According to r²SCAN, Cu2HgIn2Se5 (Cm) has a frequency of the lowest Γ-point optical mode (negative values denote imaginary frequencies) of 24.30 cm⁻¹.
At the PET-OMat-S (machine-learned potential) level, Al2PAs (R-3m) shows a frequency of the lowest Γ-point optical mode (negative values denote imaginary frequencies) of 72.45 cm⁻¹.
At the r²SCAN level, Li2PbBr4 (C2/m) shows a frequency of the lowest Γ-point optical mode (negative values denote imaginary frequencies) of 29.77 cm⁻¹, an average electronic part of the relative permittivity of 3.466 and a static refractive index n(0) averaged over directions of 1.862.
At the r²SCAN level, Cs2ScCl5 (P4/mmm, #123) shows a frequency of the lowest Γ-point optical mode (negative values denote imaginary frequencies) of 41.78 cm⁻¹, an average electronic part of the relative permittivity of 2.547, a static refractive index n(0) averaged over directions of 1.596 and an optical birefringence (extraordinary minus ordinary) of 0.048.
At the HSE level, 8H-zinc sulfide shows a frequency of the lowest Γ-point optical mode (negative values denote imaginary frequencies) of 33.82 cm⁻¹.
At the SevenNet-0 (machine-learned potential) level, ZnNi4AlP (P4/mmm) shows a frequency of the lowest Γ-point optical mode (negative values denote imaginary frequencies) of 82.57 cm⁻¹.
According to PET-MAD-S 1.6+D3(BJ) (machine-learned potential), CaZnP (C2/m, #12) (+3% uniaxial strain along [010]) has a frequency of the lowest Γ-point optical mode (negative values denote imaginary frequencies) of 107.0 cm⁻¹.
According to r²SCAN, Nb8AsP7 (Cmm2) (at 3 GPa) has a frequency of the lowest Γ-point optical mode (negative values denote imaginary frequencies) of 93.20 cm⁻¹.
According to SevenNet-l3i5 (machine-learned potential), Co4Rh (I4/m, #87) (-1% biaxial strain in the (001) plane) has a frequency of the lowest Γ-point optical mode (negative values denote imaginary frequencies) of 147.4 cm⁻¹.
According to GGA-PBEsol, LaCoSn5 (P4/mmm, #123) has a frequency of the lowest Γ-point optical mode (negative values denote imaginary frequencies) of 40.04 cm⁻¹.
At the HSE level, SrZn5 (P6/mmm, #191) shows a frequency of the lowest Γ-point optical mode (negative values denote imaginary frequencies) of 88.57 cm⁻¹.
According to r²SCAN, Pb5Se4Te (R-3m, #166) has a frequency of the lowest Γ-point optical mode (negative values denote imaginary frequencies) of 21.30 cm⁻¹.
According to GFN1-xTB (tight binding), Ga3AlPAs3 (P3m1) (+2% biaxial strain in the (0001) plane, other dimensions held) has a frequency of the lowest Γ-point optical mode (negative values denote imaginary frequencies) of 43.58 cm⁻¹.
At the rVV10 level, C3IN (P21/m, #11) (at 6 GPa) shows a frequency of the lowest Γ-point optical mode (negative values denote imaginary frequencies) of 63.46 cm⁻¹.
At the r²SCAN level, KNa2Au3SbP (R3m) shows a frequency of the lowest Γ-point optical mode (negative values denote imaginary frequencies) of 35.47 cm⁻¹.
According to rVV10, bismuth disulfide (P-1, #2) has a frequency of the lowest Γ-point optical mode (negative values denote imaginary frequencies) of 41.44 cm⁻¹.
According to r²SCAN, InGa5B2Sb8 (R3m, #160) has a frequency of the lowest Γ-point optical mode (negative values denote imaginary frequencies) of 25.09 cm⁻¹.
According to GGA-PBEsol, CaOF (C2/m, #12) has a frequency of the lowest Γ-point optical mode (negative values denote imaginary frequencies) of 144.4 cm⁻¹, an average electronic part of the relative permittivity of 2.752 and a static refractive index n(0) averaged over directions of 1.659.
According to r²SCAN, zirconium molybdate (Pmn21, #31) has a frequency of the lowest Γ-point optical mode (negative values denote imaginary frequencies) of 31.40 cm⁻¹, an average electronic part of the relative permittivity of 3.462 and a static refractive index n(0) averaged over directions of 1.861.
According to GGA-PBEsol, A15 V3Au (Pm-3n) (+2.4% biaxial strain in the (001) plane, other dimensions held) has a frequency of the lowest Γ-point optical mode (negative values denote imaginary frequencies) of 73.03 cm⁻¹.
At the HSE level, titanium monosilicide (P63/mmc, #194) shows a frequency of the lowest Γ-point optical mode (negative values denote imaginary frequencies) of 174.3 cm⁻¹.
At the GGA-PBEsol level, WAu3 (Pmmm, #47) (on the lattice of WPt3) shows a frequency of the lowest Γ-point optical mode (negative values denote imaginary frequencies) of 66.97 cm⁻¹.
At the GGA-PBEsol level, Zr2TiCu (P4/mmm) (+2% biaxial strain in the (100) plane) shows a frequency of the lowest Γ-point optical mode (negative values denote imaginary frequencies) of 109.3 cm⁻¹.
According to PET-OMAD-S (machine-learned potential), CuNb2S5O (P1, #1) (+1.5% uniaxial strain along [010]) has a frequency of the lowest Γ-point optical mode (negative values denote imaginary frequencies) of 83.23 cm⁻¹.
According to r²SCAN, CsKAg2O4 (C2, #5) (-2% biaxial strain in the (001) plane) has a frequency of the lowest Γ-point optical mode (negative values denote imaginary frequencies) of 55.70 cm⁻¹, an average electronic part of the relative permittivity of 3.771 and a static refractive index n(0) averaged over directions of 1.942.
At the MACE-MPA-0 (machine-learned potential) level, Mn3Sn (Fm-3m) (remark: not the ground state) shows a frequency of the lowest Γ-point optical mode (negative values denote imaginary frequencies) of 117.0 cm⁻¹.
According to r2SCAN+rVV10, BaSrGe4As4 (P2/m, #10) has a frequency of the lowest Γ-point optical mode (negative values denote imaginary frequencies) of 60.26 cm⁻¹.
At the PET-OMAD-S (machine-learned potential) level, ScCN2F (Cmcm, #63) shows a frequency of the lowest Γ-point optical mode (negative values denote imaginary frequencies) of 146.1 cm⁻¹.
At the rVV10 level, NiPtAl2 (P4/mmm, #123) (-0.8% uniaxial strain along [001]) shows a frequency of the lowest Γ-point optical mode (negative values denote imaginary frequencies) of 98.97 cm⁻¹.
According to r²SCAN, Al5AsSb4 (R3m, #160) (at 3 GPa) has a frequency of the lowest Γ-point optical mode (negative values denote imaginary frequencies) of 39.65 cm⁻¹.
At the GGA-PBEsol level, Ti2GaN (R-3m, #166) (+2.25% shear strain between [1-100] and [0001]) shows a frequency of the lowest Γ-point optical mode (negative values denote imaginary frequencies) of 125.5 cm⁻¹.
According to HSE, WC-type zirconium monosulfide has a frequency of the lowest Γ-point optical mode (negative values denote imaginary frequencies) of 320.7 cm⁻¹.